Computed values

compound; system; method; remark; result
amorphous In-Ga-O with In:Ga = 1:5; "Ga atom (bonded to 4 O; 3.83 Å from the defect) at an O vacancy holding one H (charge +1; as H on metal; the missing O was bonded to 1 In and 2 Ga; nearest metals Ga at 1.7 Å, In at 2.1 Å, Ga at 2.3 Å, Ga at 3.2 Å and Ga at 3.4 Å)"; HSE06 on r²SCAN geometries; "such values missed their lab check; a learned potential made the glass"; ⁷¹Ga quadrupole coupling constant (C_Q) -25.5 MHz
(101)-oriented α-cristobalite SiO2 with a single-silanol surface concentration of 4.9 × 10¹⁴ cm⁻²; "N atom (in a molecule with no bond to the surface; bonded to H, N and C; accepting an H bond from O) of intact adsorbed tBuNHNH2, coverage 0.61 per nm²"; PBEsol ΔSCF on r²SCAN+rVV10 geometries; its lab check passed, but had no case like this; N 1s core-level binding energy (CLBE, from the surface's pre-adsorption vacuum level, aligned to one measured peak) 406.15 eV